Calculated properties

An O atom (bonded to 2 Si at 1.61 to 1.65 Å with an angle of 125°; 2.4 Å from the defect's centre; 3.6 Å into the amorphous SiO2 from the interface) at interstitial H (charge -1; 2.0 Å into the amorphous SiO2 from the interface) in a stack of SiO2 on Si0.5Ge0.5(001) strained to Si was studied in r2SCAN ΔSCF on HSE06 geometries (remark: atoms' shifts narrowly missed their lab check; one small model of the interface; the alloy is an ordered stand-in), where its defect-induced shift in the O 1s binding energy of the same atom equals -0.61 eV.
Within HSE06 on r2SCAN geometries, an O atom (bonded to 3 In and 1 Zn; 3.72 Å from the defect) at an O vacancy (charge 0; the missing O was bonded to 1 In and 3 Zn; nearest metals In at 1.7 Å, Zn at 1.8 Å, Zn at 2.1 Å, Zn at 2.5 Å and In at 3.3 Å) in amorphous In-Zn mixed oxide with a molar In-to-Zn ratio of 1:3 (remark: such values missed their lab check; a learned potential made the glass; it may ionize in a larger cell) is found to have a nuclear quadrupole coupling constant C_Q of ¹⁷O of -2.54 MHz.
the solution equilibrium [WO₄]^2- + C₂H₆O₂ <=> [WO₃(C₂H₄O₂)(H₂O)]^2- with water as the solvent (ligand, in any protonation state: ethylene glycol) was studied in DLPNO-CCSD(T)/CBS//B3LYP-D4 plus ωB97M-V/SMD solvation with no outer waters (remark: not checked against measurements, and ωB97M-V/SMD's mean absolute error on binding constants is 9.3 log units), where its log_10 K (25 °C) equals -6.9.
Within HSE06-D3(BJ)//r2SCAN+rVV10, a neutral Pb atom on Si's site in clean Si(001)-2×1 terminated by a monolayer of Sb (2.36 nm² cell) (remark: r2SCAN+rVV10 missed its lab check) is found to have an E_seg, 9th → 2nd layer (negative if favorable) of -0.44 eV, a segregation energy from layer 9 to layer 3 (between dimer rows), negative if favorable of -0.36 eV, an energy of the atom in the fourth layer between the dimer rows relative to the ninth layer of -0.26 eV, an energy of the atom in the fourth layer under a dimer row relative to the ninth layer of 0.15 eV and a ΔE_seg (L9 → L6), <0 favourable of -0.02 eV.
Within rev-vdW-DF2, the reaction Ti(N(CH3)2)4* → Ti(N(CH3)2)3* + N(CH3)2* on Si/Ti-terminated C54-TiSi2(131) (axes a < b < c) (remark: this method missed its lab check; no saddle, as the path falls straight to the products) is found to have a maximum energy along the proposed reaction path, relative to the adsorbed reactant of 0.12 eV and an energy of the highest point on the proposed path relative to the gas-phase reactant of -2.72 eV.
Within r2SCAN molecular dynamics, one impact of a neutral 50 eV Ar atom on Br-terminated Si(100)-(2×1) (one Br per dimer atom) (incident along the normal, on a line that passes 0.93 Å from Br 2.1 Å above the top and 0.70 Å from Si at the top, slab at 0 K) (remark: one trajectory, not a mean) is found to have a max. Ar depth relative to the highest host atom (positive below, negative above) of -0.45 Å, a closest-approach distance r_min of the projectile to any bromine atom of 1.50 Å, a closest-approach distance r_min of the projectile to any silicon atom of 1.58 Å, a highest recoil energy among the slab's silicon atoms of 7.72 eV and a highest recoil energy among the slab's bromine atoms of 18.78 eV.
A defect pair of Ca substituting for Y and Zr substituting for Y in bixbyite yttrium oxide (charge -1, spin 1/2, on the Y site with 6 O at a mean 2.28 Å and the Y site with 6 O at a mean 2.28 Å, about C1 symmetry, nucleus: Zr with 6 O at 2.14 to 2.29 Å, part of the defect and with the most spin) was studied in HSE (remark: hardly checked against measurements for such a metal; the isotropic part is numerically unsure by about 3 MHz; the isotropic part lacks core polarization), where its A(⁹¹Zr) principal value (smallest in magnitude) equals -3.36 MHz, its zirconium-91 principal hyperfine coupling (intermediate in magnitude) equals -12.3 MHz and its largest-magnitude principal value of the ⁹¹Zr hyperfine tensor equals -36.7 MHz.
Within GGA-PBEsol, B substituting for Si at the metastable form of the coincidence interface of Si-terminated NiSi2(111) with O-terminated α-quartz SiO2(0001) (one solute atom per 0.88 nm², matched at 7:4 surface cells, rotated by 19.1°, SiO2 strained by 2.4% and 2.4%) (remark: the same calculation in r2SCAN missed its lab check; an idealized interface, with no sites tried inside the SiO2; the partner has distorted; the clean interface may be only metastable; the fracture surfaces are metastable; the conductor would break within itself first; the bare oxygen-rich face may have a lower form) is found to have a Rice-Wang change in work of separation per solute atom, solute on the NiSi₂ fracture surface (negative if embrittling) of 0.15 eV.
Within RPBE + harmonic transition-state theory on rescaled r2SCAN geometries and vibrations, He migration by the interstitial mechanism in WC in P-6m2 (in the fastest direction, along [001], under 1 bar of He, as if the solution stayed dilute and no compound formed) (remark: not checked against measurements) is found to have a common logarithm of the permeability coefficient in atoms per metre per second at 100 °C of -73.3, a common logarithm of the permeability coefficient in atoms per metre per second at 400 °C of -33.5 and a common logarithm of the permeability coefficient in atoms per metre per second at 800 °C of -15.0.
Within RPBE//rev-vdW-DF2, SiH(CH₃)₃* → SiH(CH₃)₂* + CH₃* on Mo(110) with 7.1 CH₃/nm² preadsorbed (1.12 nm² cell) (remark: the layer rearranges into a higher form than its reference, and a lower one may exist; only an estimate, as no saddle converged) is found to have an E_TS relative to the gas-phase reactant of 3.81 eV and a transition-state destabilisation relative to the clean surface, both energies referenced to the gas (positive = less stable) of 2.18 eV.
Within r²SCAN, a defect pair of Y substituting for Zr and Y substituting for Zr in ordered Hf₀.₅Zr₀.₅O₂ in Pc, monoclinic (an ordered alloy, in its lowest form at each charge) (remark: not checked against measurements) is found to have a lowest principal value of the force dipole tensor at defect charge q = 0 (positive when it dilates the crystal) of 10.8 eV, an intermediate principal elastic dipole component, charge 0 (sign convention: positive = expansive) of 26.7 eV and a largest eigenvalue of the defect force-dipole tensor at charge 0 (positive when the defect expands the lattice) of 31.1 eV.
Within PBEsol (partly with r2SCAN force constants) + T-matrix and Boltzmann transport, Al substituting for Sn in rutile tin dioxide in P4₂/mnm, tetragonal (neutral, 1 unpaired electron, averaged over directions) (remark: the same calculation in r2SCAN missed its lab check; leaves out scattering by the defect's spin or reorientation; sensitive to a small gap between the defect's levels) is found to have a critical defect density n_c for a 10% loss of lattice thermal conductivity (LTC) at 300 K of 2.3e+19 cm^-3 and a critical defect density n_c for a 50% loss of lattice thermal conductivity (LTC) at 300 K of 3e+20 cm^-3.
Within rev-vdW-DF2, the CpHf(NMe2)3 + clean Pd(111) adsorption system (coverage 0.95 per nm², intact) is found to have a shortest N_ads–Pd_surf bond distance of 2.19 Å.
Within r2SCAN+rVV10, the band of the antisymmetric C-H stretch of CH3 bonded to C (the lower in wavenumber of 2 such; 2 modes per cell) at the reacting site after the step Ru(dmbd)(CO)3 → Ru(dmbd)(CO)2* + CO* (dmbd = 2,3-dimethylbutadiene) on W(110) (clean) (1.1 nm² cell) (remark: such values missed their lab check in r2SCAN+rVV10; the product may have lower forms) is found to have an intensity-weighted centroid of the harmonic frequencies of 3048 cm^-1, a ν_anh (Morse estimate) of 2920 cm^-1 and a ν̃_harm with H replaced by ²H of 2252 cm^-1.
Within HSE06 ΔSCF on r2SCAN geometries, an In atom (with a share of the trapped electrons; neighbours O at 2.12, 2.24, 2.25, 2.34 and 2.36 Å; nearest metal In at 2.87 Å; 3.97 Å from the defect) at interstitial H (charge -1; as a hydroxyl; nearest metals Ga at 2.3 Å, Zn at 2.6 Å, In at 2.7 Å, Ga at 2.7 Å and Ga at 3.0 Å) in amorphous oxide with a metal composition of In:Ga:Zn = 3:2:1 (remark: not checked against measurements; a learned potential made the glass; it may ionize in a larger cell; metals trap two of the electrons, and in HSE06 such forms are almost never as stable as charge +1; without the cell's charged background, about 0.2 eV higher per unit of positive charge) is found to have an In 3d XPS binding energy shift vs. the mean over In atoms in the defect-free film of -0.63 eV.
Within harmonic transition-state theory on rev-vdW-DF2, the reaction HCOOH* → HCO* + OH* on Ru(10-15) precovered with 1.8 (EtCp) per nm² (1.69 nm² cell) (remark: this method missed its lab check on clean surfaces' barriers) is found to have a common logarithm of the rate constant of the back reaction in s⁻¹ per site, at 300 °C and unit coverages of 1.3.
Within DD-PBE0 on HSE06 geometries, a defect pair of Ga substituting for Al and Mg substituting for Al in corundum (alumina) (charge 0, spin 1/2, about C1 symmetry, nucleus: Mg with 6 O at 1.94 to 2.07 Å, part of the defect, 2.02 Å from the atom with the most spin) is found to have an e²qQ/h for ²⁵Mg of 5.49 MHz and a Voronoi atomic spin population ρ of -0.002 electrons.
Interstitial C (Cᵢ) diffusion in tungsten disilicide in I4/mmm, tetragonal (in the slowest direction, along [001]) was studied in r2SCAN+rVV10 + harmonic transition-state theory on rescaled r2SCAN geometries and vibrations (remark: not checked against measurements; most of the impurity would be trapped at vacancies, so a measured diffusivity would be lower), where its log10 of the diffusion coefficient in m²/s at 100 °C equals -18.3, its log10 of the diffusion coefficient in m²/s at 400 °C equals -13.0, its log10 of the diffusion coefficient in m²/s at 800 °C equals -10.6, its diffusion activation energy Q (from the slope of the Arrhenius plot at 400 °C) equals 0.88 eV and its log₁₀[D₀/(m² s⁻¹)] at 400 °C equals -6.4.
the aqueous oxidation of the Si-H bond of SiH2(CH3)-H (a cluster model of hydrogen-rich SiC or SiCO) by peracetic acid (3 further explicit waters, etchant at 1 mol/L, multistep oxidation) was studied in PBE0-D3(BJ)/SMD//B3LYP-D4 (remark: this method missed its lab check), where its free energy of the pre-reaction complex with respect to the isolated reactants at 25 °C equals 20.9 kJ mol⁻¹, its G_rel of the 1st TS (forming Si–O bond, 25 °C, zero at separated reactants) equals 121.4 kJ mol⁻¹, its Gibbs free energy of the intermediate (adduct) relative to the separated reactants at 25 °C equals 111.3 kJ mol⁻¹, its free energy of the second transition state (H–O bond forming, Si–H and O–O bonds breaking, hydrogen transfer) with respect to the isolated reactants at 25 °C equals 126.6 kJ mol⁻¹ and its relative free energy of the product complex (PC) at 25 °C, with the sum of the isolated reactants set to zero equals -406.2 kJ mol⁻¹.
Within r²SCAN, interstitial N next to interstitial N in wurtzite GaN in P63mc (charge +1, C1 symmetry, local vibrational mode: the highest of 7, shared by the defect's N and N) is found to have a harmonic vibrational frequency of 1256 cm^-1 and a vibrational frequency in the harmonic approximation with both defect N atoms labeled as ¹⁵N rather than ¹⁴N of 1217 cm^-1.
A defect pair of an interstitial N atom and a Nb vacancy in niobium trialuminide in I4/mmm, tetragonal (D022 structure) was studied in r²SCAN, where its relaxation volume in a 256-site supercell equals -0.4 Å³, its minimum interatomic distance between the defect atom and Al equals 1.94 Å, its separation between the N defect and the vacancy center equals 1.78 Å and its Bader charge on the N point-defect atom equals -2.73 e.
Within r²SCAN, a Si dangling bond with two Ge back bonds and one O back bond near the interface between a HfO₂/SiO₂ stack and Si₀.₇₅Ge₀.₂₅(001) strained to the Si lattice constant (0.4 Å into the Si0.75Ge0.25 from interface 4, the lower (001) face of Si0.75Ge0.25 against SiO2, total charge 0, reaction: Si-H + H2S → Si-SH + H2) (remark: one path at one site in one model; the products have a lower arrangement; only H's modes are counted; not checked against measurements) is found to have a zero-point energy contribution to the forward reaction barrier for hydrogen (¹H) of -0.114 eV, a zero-point energy contribution to the forward reaction barrier for deuterium of -0.080 eV, a ZPE(transition state) − ZPE(final state) for hydrogen of -0.040 eV, a ΔZPE of the reverse barrier with deuterium of -0.029 eV, a ΔE_ZPE (reaction, H) of -0.073 eV and a ΔZPE of reaction for D of -0.052 eV.
A defect pair of C substituting for Si and a N vacancy in β-silicon nitride (on the N site with 3 Si neighbours at a mean 1.74 Å, net spin 1 μB at charge -2 and 0 μB at charge -3, in a metastable form at charge -3) was studied in DD-r2SCAN (remark: the same atoms are lower as another defect), where its ΔQ in the one-dimensional configuration coordinate diagram (-2/-3) equals 1.36 amu^½ Å and its maximum atomic displacement between charge states -2 and -3 equals 0.19 Å.
The reaction O-Ga(NMe2)2* + H2O → O-Ga(NMe2)(OH)* + HNMe2 (co-reactant's ligand exchange; following O-H* + Ga(NMe2)3 → O-Ga(NMe2)2* + HNMe2; the grafted Ga is bonded to one O and one OH of the surface) on hydroxylated wurtzite ZnO(0001), OH_br density = 5.6 nm⁻² (br = bridging) (1.08 nm² cell) was studied in transition-state theory on HSE06-D3(BJ)//r2SCAN+rVV10 (remark: r2SCAN+rVV10 missed its lab check on barriers; a higher saddle may lie on the way; a lower path may exist; the barrier may be largely the molecule's release from another site; the polar slab has an unscreened field), where its log10 r (r in s⁻¹ per free site), from the gas phase at 1 Torr and 300 °C equals 1.7, its log10 r (r in s⁻¹ per free site), from the gas phase at 1 Torr and 400 °C equals 1.8, its log10 k_ads→TS (k in s⁻¹) at 100 °C equals -3.3, its log10 k_ads→TS (k in s⁻¹) at 200 °C equals 0.2, its log10 k_ads→TS (k in s⁻¹) at 300 °C equals 2.5 and its log10 k_ads→TS (k in s⁻¹) at 400 °C equals 4.2.
Within r²SCAN, an O atom (bonded to 3 In and 1 Zn; 3.51 Å from the defect) at an O vacancy (charge +2; the missing O was bonded to 4 Zn; nearest metals Zn at 2.0 Å, Zn at 2.1 Å, Zn at 2.1 Å, Zn at 2.3 Å and Ga at 3.3 Å) in amorphous oxide with a metal composition of In:Ga:Zn = 5:1:6 (remark: such values missed their lab check; a learned potential made the glass; the sign means little, as η is near 1) is found to have a nuclear quadrupole coupling constant C_Q of ¹⁷O of 2.41 MHz and an EFG tensor asymmetry of 0.95.
An In atom (with a share of the trapped electrons; neighbours O at 2.16, 2.23, 2.25, 2.41 and 2.43 Å; nearest metal Zn at 2.91 Å; 1.75 Å from the defect) at an O vacancy holding one H (charge -1; as H on metal; the missing O was bonded to 3 In; nearest metals In at 1.7 Å, In at 1.7 Å, In at 2.2 Å, Zn at 3.1 Å and Zn at 3.3 Å) in reduced-density amorphous InGaZnO₄ (ρ = 4.75 g cm⁻³) was studied in HSE06 ΔSCF on r2SCAN geometries (remark: not checked against measurements; a learned potential made the glass; it may ionize in a larger cell; metals trap two of the electrons, and in HSE06 such forms are almost never as stable as charge +1; without the cell's charged background, about 0.2 eV higher per unit of positive charge), where its In 3d XPS binding energy shift vs. the mean over In atoms in the defect-free film equals -0.56 eV.
The band of the symmetric C-H stretch of CH3 bonded to Si (3 modes per cell) at the reacting site after the step SiMe3(NMe2) → SiMe3* + NMe2* on bare (1̄11) surface of monoclinic ZrO₂ (1.3 nm² cell) was studied in r2SCAN+rVV10 (remark: the product may have lower forms), where its average bond length for the stretching mode equals 1.095 Å and its bond-parallel Cartesian force constant k_∥ between the two bonded atoms equals 29.8 eV/Å².
wurtzite-type ZnO containing 2.08 at.% substitutional sulfur on an anion basis (stress-free, Zn48O47S cell, uniform polarization reversal through the layered hexagonal structure) was studied in GGA-PBEsol (remark: the same calculation in r2SCAN+rVV10 missed its lab check; real films switch at far lower fields), where its theoretical intrinsic coercivity from the steepest slope of the polarization-reversal path, forward equals 19.7 MV/cm and its intrinsic coercive field from max. dE/dP along the path, backward switching equals 19.7 MV/cm.
the aqueous In(OH)₂(H₂O)-AsH₂ + HF reaction (In–As cleavage, InAs cluster model) (4 further explicit waters, etchant at 1 mol/L, a path on which the metal first binds the new group) was studied in ωB97M-V/C-PCM//B3LYP-D4 (remark: this method missed its lab check; includes the metal's uptake of water; the metal may hold too few waters), where its free energy of the pre-reaction complex with respect to the isolated reactants at 25 °C equals -34.7 kJ mol⁻¹, its Gibbs free energy at 25 °C of intermediate Int1 (after the metal binds a new ligand other than water, before bond cleavage) referenced to the infinitely separated reactants equals -7.0 kJ mol⁻¹, its Gibbs free energy of TS2 (3 H transfers) relative to the separated reactants at 25 °C equals 60.5 kJ mol⁻¹, its G_rel of intermediate 2 after coordination of a new non-water ligand to the metal and before bond cleavage (25 °C, reference: separated reactants) equals 3.8 kJ mol⁻¹, its Gibbs free energy of TS3 (In-As bond cleavage) relative to the separated reactants at 25 °C equals 8.6 kJ mol⁻¹ and its relative free energy of the product complex (PC) at 25 °C, with the sum of the isolated reactants set to zero equals -4.0 kJ mol⁻¹.
the gas-phase dissociative electron attachment e⁻ + MnCp(CO)(NCMe) → MnCp(NCMe)⁻ + CO (NCMe: acetonitrile) was studied in r2SCAN-D4//ωB97X-D3(BJ) (remark: not checked against measurements; a ground state's spin is unsure), where its reaction threshold energy from thermochemistry at 0 K equals 0.73 eV.
Within r2SCAN+rVV10, a surface O atom (bonded to 3 Hf, and to Ti of the adsorbate; 1.1 Å below the adsorbate-free surface's top heavy atom) beside the adsorbed product of the step O-H* + O-Ti(OiPr)3* → (O)2Ti(OiPr)2* + iPrOH (earlier: Ti(OiPr)4 binds at O-H and loses OiPr as iPrOH) on hydroxylated (1̄11) surface of monoclinic HfO₂ with 2.3 terminal and 2.3 bridging OH groups per nm² (coverage 0.76 per nm²) (remark: the product may have lower forms) is found to have a d_min(O–Hf) of 2.06 Å, a distance from O to its farthest bonded Hf neighbor of 2.36 Å and a surface–adsorbate O–Ti bond length of 2.29 Å.
One impact of a neutral 25 eV Ar atom on α-quartz SiO2(0001) with 9.7 geminal silanols per nm², after 6.3 exchanges per nm² of OH for F (incident along the normal, on a line that passes 0.42 Å from F at the top and 1.70 Å from H 0.1 Å below the top, slab at 0 K, at the moment of the greatest force on the projectile) was studied in r²SCAN (remark: not checked against measurements; one trajectory, not a mean), where its potential energy V (zero for the slab at rest with the projectile far away) equals 9.35 eV.